First-principles data

Ba₄O₁₂Ta₃Zr [No. 166] was studied in r2SCAN, where its formation enthalpy equals -3.19 eV per atom.
Within rev-vdW-DF2, GeSSe [No. 14] is found to have an electron effective mass of 0.52 m_0.
Within PBEsol, CaIr₄Si₂ [No. 136] is found to have a mean atomic volume of 15.5 Å³ per atom.
An atomically thin sheet of Br₄MnPb [No. 10] (1L) was studied in HISS, where its IP equals 7.59 eV.
Within rVV10, the neutral Zr vacancy in HfPtTe₆Zr [No. 156] (relative to the pure elements, supercell of 36 atoms) is found to have a formation energy E_f of 3.89 eV.
The (100) surface of WPtAu [P4/nmm] (6.9 Å film) was studied in r2SCAN+SOC, where its surface energy equals 2.28 J/m².
Ir₂Mo(100) surface [No. 62] (4.8-Å-thick slab) was studied in HSEsol, where its calculated E_gap equals 0.00 eV.
Within TM, a neutral Nb vacancy (site 3 of 3) in Nb2TiC3 [C2/m] (36-atom cell) is found to have an electronic density of states near the Fermi level (within about 0.4 eV) of 0.287 states/eV per atom.